DFT results

| crystal | case | method | remark | lowest principal static dielectric constant | second-largest eigenvalue of the total (electronic + ionic) dielectric tensor | largest eigenvalue of the static dielectric tensor |
|---|---|---|---|---|---|---|
| anatase TiO2 with 1 Al for Ti and 1 Cl for O in 16 formula units | lowest arrangement found, stress-free, space group P1, the ideal anatase cell's axes a ≤ b, single domain at 0 K and fixed strain | DFT-PBEsol | the same calculation in r2SCAN+rVV10 missed its lab check; the cell is polar, so this may be a frozen ferroelectric's response | 28.2 | 51.5 | 80.7 |
| a (001) superlattice of rutile TiO2 and SnO2 | 3 and 3 cation planes in turn, stress-free, space group Amm2, the ideal rutile cell's axes a ≤ b, single domain at 0 K and fixed strain | DFT (LDA) | the same calculation in r2SCAN+rVV10 missed its lab check; the cell is polar, so this may be a frozen ferroelectric's response; undoped rutile TiO2 comes out much too soft | 24.6 | 83.3 | 85.2 |
| perovskite SrTiO3 with 7 Ti replaced by Zr in a supercell of 8 formula units | one SQS supercell relaxed to zero stress, P-1 symmetry, apc ≤ bpc ≤ cpc, monodomain, fixed-strain response at T = 0 K | DFT-PBEsol | the same calculation in r2SCAN+rVV10 missed its lab check; omits the quantum motion that keeps real SrTiO3 non-polar | 66.8 | 74.0 | 105 |
| perovskite SrTiO3 with 5 Ti replaced by Hf in a supercell of 8 formula units | one stress-free quasi-random supercell, space group: P1, pseudocubic axes: a ≤ b ≤ c, single domain, temperature: 0 K, strain: fixed | r²SCAN+rVV10 with PBEsol's Born charges and ε∞ | this method missed its lab check; the cell is polar, so this may be a frozen ferroelectric's response; omits the quantum motion that keeps real SrTiO3 non-polar | 37.8 | 39.4 | 57.5 |
| perovskite SrTiO3 | (001) film clamped to the lattice of BaSnO3, space group Ima2, pseudocubic axes a ≤ b, single domain at 0 K and fixed strain | r²SCAN+rVV10 with PBEsol's Born charges and ε∞ | this method missed its lab check; the cell is polar, so this may be a frozen ferroelectric's response; omits the quantum motion that keeps real SrTiO3 non-polar | 18.7 | 35.3 | 37.0 |
| rutile TiO2 with 1 Ti replaced by Dy and 1 interstitial hydrogen in a supercell of 8 formula units | most stable configuration found, fully relaxed cell, P1 symmetry, parent rutile axes a ≤ b, monodomain response at 0 K and fixed strain | DFT-PBEsol | the same calculation in r2SCAN+rVV10 missed its lab check; the cell is polar, so this may be a frozen ferroelectric's response; undoped rutile TiO2 comes out much too soft | 28.1 | 73.3 | 103 |
| rutile TiO2 with 7 Sn for Ti in 8 formula units | one quasi-random cell, stress-free, space group Immm, the ideal rutile cell's axes a ≤ b, single domain at 0 K and fixed strain | DFT (LDA) | the same calculation in r2SCAN+rVV10 missed its lab check; undoped rutile TiO2 comes out much too soft | 13.8 | 16.8 | 18.3 |
| rutile TiO2 supercell (8 formula units) with 1 Zr substituting for Ti | (110) film at +2% biaxial strain, space group Cm, the ideal rutile cell's axes a ≤ b, single domain at 0 K and fixed strain | DFT-PBEsol | the same calculation in r2SCAN+rVV10 missed its lab check; functionals disagree on how polar it is; for one orientation of the dopants; the cell is polar, so this may be a frozen ferroelectric's response; undoped rutile TiO2 comes out much too soft | 88.8 | 99.9 | 289 |
| perovskite-type SrTiO3 in which sodium replaces 1 of the strontium atoms and fluorine replaces 1 of the oxygen atoms in 8 formula units | most stable arrangement identified, unstressed, Cm (No. 8), pseudo-cubic frame a ≤ b ≤ c, mechanically clamped monodomain at 0 K | r²SCAN+rVV10 with PBEsol's Born charges and ε∞ | this method missed its lab check; functionals disagree over twofold along one direction; the cell is polar, so this may be a frozen ferroelectric's response; omits the quantum motion that keeps real SrTiO3 non-polar | 85.8 | 178 | 179 |
| perovskite-type SrTiO3/BaZrO3 superlattice with (110) interfaces | 3 and 1 cation planes in turn, stress-free, space group Pmc21, pseudocubic axes a ≤ b, single domain at 0 K and fixed strain | DFT (LDA) | the same calculation in r2SCAN+rVV10 missed its lab check; the cell is polar, so this may be a frozen ferroelectric's response; its symmetry isn't settled; omits the quantum motion that keeps real SrTiO3 non-polar | 40.2 | 84.4 | 207 |
| lanthanum-doped TiO2 anatase with interstitial lithium (1 La in place of Ti and 1 Li_int in 8 formula units) | lowest-energy configuration in the search, zero-stress geometry, symmetry P1, a ≤ b along the parent anatase axes, single-domain crystal at constant strain, 0 K | DFT-PBEsol | the same calculation in r2SCAN+rVV10 missed its lab check; the cell is polar, so this may be a frozen ferroelectric's response | 22.9 | 33.5 | 55.8 |
| perovskite BaTiO3 with 4 Ti replaced by Zr in a supercell of 8 formula units | one quasi-random cell, stress-free, space group Cc, pseudocubic axes a ≤ b ≤ c, single domain at 0 K and fixed strain | DFT-PBEsol | the same calculation in r2SCAN+rVV10 missed its lab check; the cell is polar, so this may be a frozen ferroelectric's response | 73.7 | 86.3 | 95.3 |
| Y-doped SrTiO3 perovskite with 1 Y on Ti sites and 1 interstitial hydrogen per 4 f.u. | most favorable arrangement found, cell and ions relaxed, space group P1, pseudo-cubic axes with a ≤ b ≤ c, monodomain fixed-strain response at 0 K | DFT-PBEsol | the same calculation in r2SCAN+rVV10 missed its lab check; the cell is polar, so this may be a frozen ferroelectric's response; omits the quantum motion that keeps real SrTiO3 non-polar | 24.2 | 56.4 | 80.8 |
| MgO:Be (rock salt, 6 Be_Mg in 16 f.u.) | one stress-free quasi-random supercell, space group: P1, pseudocubic axes: a ≤ b ≤ c, single domain, temperature: 0 K, strain: fixed | r²SCAN+rVV10 with PBEsol's Born charges and ε∞ | this method missed its lab check; the rock-salt cell is probably only metastable; the rock-salt cell is far from its ideal form; r2SCAN+rVV10 misses the rise in permittivity seen in real (Be,Mg)O films | 7.60 | 9.51 | 11.1 |
| TiO2:Sb,N (rutile, 1 Sb_Ti + 1 N_O in 8 f.u.) | lowest-energy config. found, zero-stress cell, s.g. Imm2, ideal-rutile axes a ≤ b, monodomain, const. strain, 0 K | DFT-PBEsol | the same calculation in r2SCAN+rVV10 missed its lab check; functionals disagree on how polar it is; the cell is polar, so this may be a frozen ferroelectric's response; undoped rutile TiO2 comes out much too soft | 112 | 117 | 244 |
| La-doped rutile TiO2 with 2 La replacing Ti and 1 O vacancy per 8 formula units | lowest-energy site configuration examined, film of (110) orientation biaxially strained to -2%, P1 space group, axes as in ideal rutile with b ≥ a, single domain at 0 K with the cell held fixed | DFT-PBEsol | the same calculation in r2SCAN+rVV10 missed its lab check; the rutile cell is probably only metastable; the rutile cell is partly reconstructed; for one orientation of the dopants; undoped rutile TiO2 comes out much too soft | 13.5 | 28.5 | 32.0 |
| rutile TiO2 supercell (8 formula units) with 5 Ge substituting for Ti | one quasi-random cell, stress-free, space group Immm, the ideal rutile cell's axes a ≤ b, single domain at 0 K and fixed strain | r²SCAN+rVV10 with PBEsol's Born charges and ε∞ | this method missed its lab check; undoped rutile TiO2 comes out much too soft | 23.7 | 33.8 | 40.6 |
| MgO:Be (rock salt, 1 Be_Mg in 16 f.u.) | (001) film at +1% biaxial strain, space group Cm, pseudocubic axes a ≤ b, single domain at 0 K and fixed strain | DFT (LDA) | the same calculation in r2SCAN+rVV10 missed its lab check; r2SCAN+rVV10 misses the rise in permittivity seen in real (Be,Mg)O films | 9.22 | 10.5 | 11.0 |
| Bi-doped rutile TiO2 with 2 Bi replacing Ti and 1 O vacancy per 12 formula units | lowest arrangement found, stress-free, space group Pm, the ideal rutile cell's axes a ≤ b, single domain at 0 K and fixed strain | r²SCAN+rVV10 with PBEsol's Born charges and ε∞ | this method missed its lab check; the rutile cell is partly reconstructed; the rutile cell can't hold a distortion that may lower it; a very soft mode makes the permittivity uncertain along one axis; functionals disagree on whether it's polar; the cell is polar, so this may be a frozen ferroelectric's response; its symmetry isn't settled; undoped rutile TiO2 comes out much too soft | 33.4 | 45.8 | 89.2 |
| rutile TiO2 with 1 Al for Ti and 1 Ta for Ti in 8 formula units | lowest arrangement found, (110) film clamped to the lattice of MoO2, space group Cm, the ideal rutile cell's axes a ≤ b, single domain at 0 K and fixed strain | DFT (LDA) | the same calculation in r2SCAN+rVV10 missed its lab check; for one orientation of the dopants; the cell is polar, so this may be a frozen ferroelectric's response; undoped rutile TiO2 comes out much too soft | 39.2 | 70.3 | 70.5 |
| Mg-doped rutile TiO2 with 1 Mg replacing Ti and 1 O vacancy per 8 formula units | lowest-energy configuration found, relaxed at zero stress, space group Cm, ideal rutile axes a ≤ b, single domain, clamped, 0 K | DFT (LDA) | the same calculation in r2SCAN+rVV10 missed its lab check; the cell is polar, so this may be a frozen ferroelectric's response; undoped rutile TiO2 comes out much too soft | 60.9 | 62.5 | 88.4 |
| Sc-doped rutile TiO2 with 2 Sc replacing Ti and 1 O vacancy per 8 formula units | min-energy config. found, (001) film, +2% biaxial strain, SG Imm2, ideal rutile axes, a ≤ b, monodomain, 0 K, const. strain | r²SCAN+rVV10 with PBEsol's Born charges and ε∞ | this method missed its lab check; undoped rutile TiO2 comes out much too soft | 17.3 | 38.1 | 85.0 |
| anatase TiO2 with 2 Gd for Ti and 1 O vacancy in 8 formula units | lowest arrangement found, stress-free, space group P1, the ideal anatase cell's axes a ≤ b, single domain at 0 K and fixed strain | DFT-PBEsol | the same calculation in r2SCAN+rVV10 missed its lab check; the anatase cell is probably only metastable; the anatase cell is partly reconstructed | 18.1 | 22.5 | 26.8 |
| rutile TiO2 with 1 Al for Ti and 1 interstitial H in 8 formula units | lowest arrangement found, (101) film clamped to the lattice of IrO2, space group P1, the ideal rutile cell's axes, single domain at 0 K and fixed strain | r²SCAN+rVV10 with PBEsol's Born charges and ε∞ | this method missed its lab check; for one orientation of the dopants; the cell is polar, so this may be a frozen ferroelectric's response; undoped rutile TiO2 comes out much too soft | 69.4 | 119 | 146 |